Computed values

At the r2SCAN+rVV10 level, the band of the bend of OH bonded to Si (mixed with the Si-O stretch of OH bonded to Si; motion of the slab's own bonds; 5 modes per cell) at the reacting site after the step O-H* + HfCl4 → O-HfCl3* + HCl on OH-terminated Si(111) (one OH per surface Si atom) (A_cell = 1.2 nm²) (remark: not checked against measurements; an idealized termination; the product may have lower forms) shows an integrated IR absorption intensity per cell, polarised along the surface normal of 47 km/mol.